Computed values

PBEsol on HSE06 geometries run on diamond (carbon), substitutional beryllium impurity, charge 0, spin 1, about Cs symmetry, nucleus: C with 4 C at 1.50 to 1.55 Å, 1.5 Å from the atom with the most spin, mean of 2 alike, the lower in isotropic coupling's size of 2 such finished: carbon-13 contact hyperfine coupling = -2.35 MHz, b(¹³C) (where A∥ = a + 2b) = 1.45 MHz, net unpaired spin inside the atomic Voronoi polyhedron = 0.019 electrons
PBEsol on HSE06 geometries run on 4H-silicon carbide, substitutional iridium impurity at the silicon site, 4H polytype, charge 0, spin 1/2, on the hexagonal site of Si, about Cs symmetry, nucleus: C with 3 Si at 1.86 to 1.90 Å and 1 Ir at 1.99 Å, 1.99 Å from the atom with the most spin, mean of 2 alike finished: carbon-13 contact hyperfine coupling = -1.45 MHz, b(¹³C) (where A∥ = a + 2b) = 5.12 MHz, net unpaired spin inside the atomic Voronoi polyhedron = 0.060 electrons